{"compound": "low-density a-InGaZnO4 (ρ = 5.24 g/cm³)", "system": "Zn atom (bonded to 4 O at 1.93 to 2.04 Å), pristine structure from quench run 2", "method": "DFT-r2SCAN", "remark": "such values missed their lab check; a learned potential made the glass", "⁶⁷Zn NMR quadrupolar coupling parameter C_Q [MHz]": 16.8, "asymmetry parameter η of the electric field gradient tensor": 0.07}